Simulation summary

wurtzite CoO(0001) with 5.7 bridging OH per nm² (a model of cobalt's native oxide) versus methylated amorphous SiO2 (a model of SiOCH), with 2.8 Si-CH3 and 1.4 OH per nm², initial uptake of bis(ethylcyclopentadienyl)ruthenium after the inhibitor butanethiol (100 Pa; a layer with a one-molecule gap in each cell wherever it stays), p_precursor = 10 Pa
functional: transition-state theory on r2SCAN+rVV10 (no better than guessing on published processes)
remark: this method missed its lab check on sticking probabilities; first steps on ideal surfaces, not a film's selectivity; one patch of a glass that a learned potential made; the limits are for a further step that takes 1 s or no time; the slab may have a lower form; this approach missed its lab check on selectivity; uptake on SiOCH may be too high; uptake on oxidised Co may be too low
lower limit of log10 of the uptake rate on oxidised Co over that on SiOCH at 150 °C: -16.6
upper bound on log10(r_ox-Co/r_SiOCH) at 150 °C: -12.7